Calculated properties

| Crystal | Symmetry | Case | Theory | Remark | Substitution energy [eV] |
|---|---|---|---|---|---|
| MgAl2O4 | Cmcm | Ag substituting for Mg, 1 in 10 | PBEsol | - | 6.66 |
| ordered Hf0.5Zr0.5V2 | F-43m, cubic | Ta substituting for Hf (Ta(Hf)), 1 in 4 | optB88-vdW | doubtful: it includes the strain energy of another functional's geometry | -0.21 |
| Ba2YZrO6 | C2/m, monoclinic | S substituting for O (S(O)) (5-fold site), 1 in 18 | AM05 | doubtful: it includes the strain energy of another functional's geometry | 2.85 |
| SnHg3S4 | I-42m, tetragonal | Cu substituting for Sn (Cu(Sn)), 1 in 4 | vdW-DF2 | doubtful: it includes the strain energy of another functional's geometry | 0.10 |
| Sn5Ge2Si5 | P3m1, trigonal | Al substituting for Si (Al(Si)) (site 5 of 5), 1 in 15 | SCAN+rVV10 | doubtful: it includes the strain energy of another functional's geometry | -0.49 |
| ordered Zr0.5Ti0.5Se2 | P2/m, monoclinic | Bi substituting for Zr (Bi(Zr)), 1 in 4 | HSE06+D3(BJ) | - | 4.49 |
| LaNiO3 | R-3c | Hf substituting for La, 1 in 8 | r2SCAN | doubtful | 0.38 |
| W3S4Te2 | Cm, monoclinic | As substituting for Te (As(Te)) (site 1 of 2), 1 in 6 | r2SCAN+rVV10 | - | 0.45 |
| naquite (iron monosilicide) | - | Cu substituting for Fe (Cu(Fe)), 1 in 16 | WC | doubtful: it includes the strain energy of another functional's geometry | 1.16 |
| Nb3S4 | P63/m | La substituting for Nb, 1 in 12 | HSE06 | - | -0.43 |
| SnGeSeTe | Cm, monoclinic | Sb substituting for Se (Sb(Se)), 1 in 9 | MACE-MPA-0 (machine-learned potential) | doubtful | 0.99 |
| Ca2CoC | I-42d | Ba substituting for Ca, 1 in 12 | HSE06 | - | 0.51 |
| Au3In4Sn2 | P3m1, trigonal | Sb substituting for Sn (Sb(Sn)) (site 1 of 2), 1 in 8 | MACE-MPA-0 (machine-learned potential) | - | 0.24 |
| stannite CZTSe | - | Au substituting for Cu (Au(Cu)), 1 in 8 | LDA | doubtful: it includes the strain energy of another functional's geometry | 0.85 |
| BaAgAlH6 | F-43m | Cd substituting for Al, 1 in 4 | LDA | doubtful: it includes the strain energy of another functional's geometry | 1.11 |
| La2Pd2PAsO2 | P4mm | Si substituting for As, 1 in 4 | PET-OMat-S (machine-learned potential) | - | 0.06 |
| zinc blende Si0.5Ge0.5 | - | Li substituting for Si (Li(Si)), 1 in 27 | SevenNet-0 (machine-learned potential) | - | 0.81 |
| Rh2PtIn | I4/mmm, tetragonal | Cd substituting for In (Cd(In)), 1 in 8 | HSE06 | - | 1.03 |
| AsSe2 | C2/m, monoclinic | P substituting for Se (P(Se)) (site 3 of 4), 1 in 24 | rVV10 | - | 0.59 |
| Hf2Ti2SnS10 | - | Te substituting for S (Te(S)) (next to 1 Sn and 2 Ti) in a sheet, 1 in 30 | WC | doubtful: it includes the strain energy of another functional's geometry | 0.93 |
| TiPt6Sn | P4/mmm | Pb substituting for Sn, 1 in 4 | PBEsol | - | 1.25 |
| zirconium disilicide | C2/c, monoclinic | vanadium substituting for Zr, 1 in 10 | SCAN+rVV10 | doubtful: it includes the strain energy of another functional's geometry | 1.95 |
| HgZn2Te3 | Cc, monoclinic | Cu substituting for Zn (Cu(Zn)) (site 2 of 2), 1 in 12 | PBEsol | - | 1.01 |
| Bi2Se3O10 | C2/c, monoclinic | In substituting for Bi (In(Bi)), 1 in 4 | PBEsol | - | 0.07 |
| ZnIn2 | Fm-3m, cubic | Cd substituting for In (Cd(In)), 1 in 16 | r2SCAN+SOC | doubtful: it includes the strain energy of another functional's geometry | 0.04 |
| Y3Pd2Sn3 | P31m, trigonal | Pt substituting for Pd (Pt(Pd)), 1 in 6 | LDA | doubtful: it includes the strain energy of another functional's geometry | -0.52 |
| Y5ScN6 | C2/m, monoclinic | Si substituting for N (Si(N)) (site 2 of 2), 1 in 24 | PET-OMat-S (machine-learned potential) | - | 5.63 |
| AgCuPS4 | I-4, tetragonal | As substituting for P (As(P)), 1 in 5 | r2SCAN | - | 1.07 |
| CuPN2 | I-42d, tetragonal | Sn substituting for Cu (Sn(Cu)), 1 in 8 | PBEsol | - | 4.54 |
| Ga2AlAs3 | R3 | Sn substituting for Al (site 1 of 2), 1 in 8 | N12 | doubtful: it includes the strain energy of another functional's geometry | 1.25 |
| tin ditelluride | C2/m, monoclinic | Bi substituting for Te (Bi(Te)), 1 in 16 | HSE06 | doubtful: it includes the strain energy of another functional's geometry | 0.16 |
| Hf5Te4 | I4/m, tetragonal | Cl substituting for Te (Cl(Te)), 1 in 12 | r2SCAN+D3(BJ)-ATM | - | 0.49 |